First-principles data

- cyclo[CH(O)CHCH₂CH₂CHCH]_ad + O_ad → cyclo[CH(O)CHCH₂CHCHCH]_ad + OH_ad on the (211) surface of Rh: rev-vdW-DF2 C–H distance in the transition state, breaking bond 1.41 Å, forming H-O bond distance at the TS 1.20 Å, magnitude of the TS imaginary frequency with the slab atoms held fixed 1510 1/cm, net charge on the adsorbate at the saddle point (Bader partitioning) -1.12 e, ΔZPE‡ (forward) -0.16 eV
- 4H-SiC (space group P63mc), B on Si's site next to B on Si's site, 4H polytype, charge -1, spin 1/2, on the hexagonal site of Si and the hexagonal site of Si, about C1 symmetry, nucleus: C with 1 B at 1.79 Å and 3 Si at 1.88 to 1.89 Å, 2.72 Å from the atom with the most spin: DD-PBE0 on HSE06 geometries ¹³C Fermi contact term a 40.4 MHz, b(¹³C) (where A∥ = a + 2b) 8.08 MHz, net spin within the atom's Voronoi cell 0.078 electrons
- the reaction Ta((CH3)3CN)(N(CH3)2)3(g) + 2 SiH4(g) → TaSi2(s) + CH3C(CH2)CH3(g) + 2 CH3NCH2(g) + 2 HCN(g) + 15/2 H2(g): r²SCAN+rVV10//rev-vdW-DF2 (remark: this method missed its lab check, putting depositions too far uphill) electronic energy of reaction 7.17 eV, thermodynamic driving force as ΔG of reaction at 200 °C, each gas at 1 bar -0.13 eV, thermodynamic driving force as ΔG of reaction at 300 °C, each gas at 1 bar -1.40 eV, thermodynamic driving force as ΔG of reaction at 400 °C, each gas at 1 bar -2.68 eV
- 4H-SiC (P63mc) doped with bismuth to 1.3×10²¹ cm⁻³ (2.78% of the carbon sites), periodic array of neutral dopants, site beside 4 Si (hexagonal), at the undoped r2SCAN lattice, site symmetry 3m: r2SCAN meta-GGA (remark: not checked against measurements; another form is close in energy, and other methods may prefer it) average first-shell distance around bismuth 2.340 Å, shortest distance from Bi to an atom in its first coordination shell 2.337 Å, longest bond length around Bi 2.349 Å, distance of Bi from the ideal lattice position 0.01 Å, mag. moment/dopant 0.42 μB, mean radius R1 of the replaced atom's first coordination shell in the dopant-free host 1.886 Å
- diamond (C), silicon–vacancy pair (VC–SiC), most stable geometry for each charge state: DD-r²SCAN lowest of the three principal elastic dipole components, charge -2, Fermi level pinned to the VBM (positive = lattice dilation) -24.8 eV, elastic dipole tensor, middle principal component, q = -2, EF at VBM, positive if the defect expands the lattice 26.2 eV, maximum principal elastic dipole, charge -2, EF − E_VBM = 0 (positive for expansion) 26.2 eV
- the aqueous cleavage of the Si-O bond of SiF3-OSi(CH3)3 (a cluster model of a silylated oxide or low-k film) by H3PO4, 3 further explicit waters, etchant at 1 mol/L, associative path: r²SCAN-D4/SMD//B3LYP-D4 (remark: this method missed its lab check) Gibbs energy change ΔG for forming the prereaction complex from the separated reactants at 25 °C 28.7 kJ mol⁻¹, free energy of the Si–O bond-forming transition state TS1 relative to the isolated reactants at 25 °C 33.0 kJ mol⁻¹, free energy of intermediate 1 (adduct) at 25 °C with respect to the separated reactants 16.2 kJ mol⁻¹, G(TS2) − ΣG(isolated reactants) for the Si–O bond-forming step at 25 °C 32.9 kJ mol⁻¹, ΔG of the second intermediate vs. separated reactants (adduct, 25 °C) 22.2 kJ mol⁻¹, ΔG(INT3, adduct) vs. separated reactants at 25 °C 22.0 kJ mol⁻¹
- amorphous InGaZnO_x (In/Ga/Zn molar ratio 2/1/1), Zn atom (bonded to 4 O; 3.53 Å from the defect) at an O vacancy holding one H (charge -1; as H on metal; the missing O was bonded to 2 Ga and 1 Zn; nearest metals Ga at 1.7 Å, Ga at 1.9 Å, Zn at 2.4 Å, Ga at 2.6 Å and Ga at 3.7 Å): HSE06 on r²SCAN geometries (remark: such values missed their lab check; a learned potential made the glass; the structure isn't a minimum in HSE06; metals trap two of the electrons, and in HSE06 such forms are almost never as stable as charge +1) nuclear quadrupole coupling constant C_Q of ⁶⁷Zn 31.7 MHz
- gas-phase reaction Al(N(CH3)2)2(CH3) → Al(N(CH3)2)2 + CH3: a collision-limit estimate on ωB97M(2)//PBE0-D3(BJ) with Lindemann falloff (remark: not checked against measurements) log₁₀ kub (s⁻¹), upper bound at T = 300 °C and p(N₂) = 100 Pa -14.6